Calculated properties

Within LDA, monoclinic Fe3Si4 in C2/m, #12 (FM) (remark: doubtful: it includes the strain energy of another functional's geometry) is found to have a formation energy per atom of -0.31 eV per atom.
tetragonal RbNaBa2P2 in P-4m2, #115 was studied in r2SCAN, where its atomic volume equals 36.0 Å3/atom.
monoclinic Li3SbO4 in C2/m, #12 was studied in HSE06, where its computed minimum direct energy gap equals 4.386 eV.
CsSr2BiO5 in Immm (on the lattice of RbSr2BiO5) was studied in HSE06, where its electron effective mass equals 0.53 m_0.
Within DD-r2SCANH, trigonal CsPdO6Br in P312, #149 is found to have a computed energy gap of 3.65 eV.
Within PBEsol, rhombohedral Nb4C3P in R-3m, #166 is found to have a formation energy per atom of -0.67 eV per atom.
Within OFR2, cubic Ba2FePtO6 in Fm-3m, #225 ((110) biaxial strain, ε = +1.6%) is found to have a DOS near EF (about ±0.2 eV) of 0.458 states/eV per atom, a near-EF spin polarization of -40.77 % and a highest spin magnetic moment among all atomic sites of 3.762 μ_B.
Within PBEsol, monoclinic Li4Nb4SO7 in Cm, #8 ((001) biaxial strain, ε = +1.5%) is found to have an electron effective mass of 2.55 m_0.